Simulation summary

crystal & case & functional & remark & result \\
\hline
the (22-43)[1-100] symmetric tilt grain boundary in hcp Hf & - & r²SCAN & - & nearest-neighbour Hf–Hf distance 2.84 Å \\
aqueous-phase Zr–O bond breaking by the HF$_2$⁻ anion in zirconium silicate modeled by the Zr(OH)$_3$-OSi(OH)$_3$ cluster & with 3 extra explicit water molecules and 1 M etchant, route where the new group first attaches to the metal & PBE0-D3(BJ)/SMD//B3LYP-D4 & this method missed its lab check; includes the metal's uptake of water; the metal may hold too few waters; forms with a further bridge, which can be much lower, were left out & free energy of the pre-reaction complex with respect to the isolated reactants at 25 °C -35.3 kJ mol⁻¹; relative Gibbs energy of TS1 (Zr-F formation, 25 °C, separated reactants taken as zero) -1.6 kJ mol⁻¹; ΔG of the first intermediate (bond unbroken, new non-aqua ligand on the metal) vs. separated reactants at 25 °C -72.2 kJ mol⁻¹; Gibbs free energy change ΔG on going from the separated reactants to the second TS (Zr–F bond formation) at 25 °C -38.0 kJ mol⁻¹; ΔG(IM2) relative to isolated reactants (bond unbroken, new metal-bound group other than H₂O, T = 25 °C) -93.3 kJ mol⁻¹; Gibbs free energy of TS3 (2 H transfers) relative to the separated reactants at 25 °C -58.3 kJ mol⁻¹ \\
the reaction Al(CH3)2* → Al(CH3)* + CH3* on Al/Rh-terminated RhAl(110) & - & RPBE//rev-vdW-DF2 & this method puts whole depositions too far uphill & reaction energy E$_{rxn}$, non-interacting separate adsorbates -0.24 eV \\
reaction WOS(g) → WO(g) + S(g) & - & ωB97M-V//ωB97X-D3(BJ) & not checked against measurements; a ground state's spin is unsure; spin-contaminated & dissociation energy at 0 K 4.62 eV \\
a free-standing (-201) film of 8 cation layers cut from β (C2/m) Ga2O3 & indexed on a 12.2 × 3.0 × 5.8 Å cell, bare & r2SCAN+rVV10 & not checked against measurements & surface stress along the 3.04 Å cell edge (tensile positive) -2.67 N/m; transverse surface stress (90° to the 3.04 Å cell axis, tensile > 0) -2.24 N/m; magnitude of the surface shear stress along the 3.04 Å cell edge 0.01 N/m \\
clean Ru(0001) & reaction HfCp(NMe2)3 → C11H22HfN3* + H* (by C-H scission; HfCp(NMe2)3 = (cyclopentadienyl)tris(dimethylamido)hafnium) at a full inhibitor layer of ethanol (bound by EtOH → C2H5O* + ½ H2; 5.7 per nm²), supercell area 1.57 nm², p$_{gas}$ = 10 Pa & transition-state theory on r2SCAN+rVV10 & not checked against measurements; a product has no bond to the surface, and might desorb; an unconfirmed saddle; assumes that the H is carried off; the inhibitors move aside, over an unknown barrier; with estimated vibrations & log10 of the net turnover frequency in s⁻¹ at 150 °C, neglecting competing reactions -16.3; log10 of the net turnover frequency in s⁻¹ at 250 °C, neglecting competing reactions -14.6; log10 of the net turnover frequency in s⁻¹ at 350 °C, neglecting competing reactions -13.3 \\
AlH(hfac)* → AlH* + hfac* on the Ir(111) surface & hfac: hexafluoroacetylacetonate & optB88-vdW//rev-vdW-DF2 & this method puts whole depositions too far uphill; a bond is so stretched that an adsorbate may be little more than its pieces & reaction energy E$_{rxn}$, non-interacting separate adsorbates 1.43 eV \\
isolated neutral Ni–Pd atom pair & energies in the center-of-mass system, collision at zero impact parameter, lowest state found & scalar-relativistic MP2 & not checked against measurements & minimum approach distance at an energy of 1 eV 1.856 Å; minimum approach distance at an energy of 3 eV 1.749 Å; minimum approach distance at an energy of 10 eV 1.502 Å; minimum approach distance at an energy of 30 eV 1.287 Å; minimum approach distance at an energy of 100 eV 1.046 Å; minimum approach distance at an energy of 300 eV 0.820 Å \\